Simulation summary

Task: estimate the DFT (r2SCAN) result for chromium diboride [P6₃/mmc].
Answer: energy of formation 0.12 eV/atom
Measurements on CrB2 (hexagonal, P6/mmm) find a formation enthalpy of -30 kcal/mol.

Task: estimate the DFT (r2SCAN) result for Au₂LiSn₂Ti [I-42d].
Answer: largest atomic moment 0.23 μB, magnetisation 0.03 T, size of the spin polarisation at Fermi level 13 % and lead of parallel spins over the best other order 2 meV per magnetic atom

Task: estimate the DFT (r2SCAN) result for hexagonal K3Bi [P63/mmc].
Answer: net moment 0.00 μB/atom

Q: What does DFT (r2SCAN) give for Bi₆LuMn₅ [R-3m]?
A: The volume is 25.4 Å³/atom.

Task: estimate the hybrid DFT (HSE06) result for LuS₂ [P2₁/c].
Answer: calculated band gap 1.19 eV

Task: estimate the HSEsol result for Ge₃S₅Se [Cc].
Answer: volume 26.4 Å³/atom

Q: What does DFT (r2SCAN) give for CaMg2N2 [P-3m1]?
A: The volume is 13.1 Å³/atom.

Q: What does r²SCANh give for Ca₂H₄Ru [I4/mmm]?
A: The calculated band gap is 0.47 eV.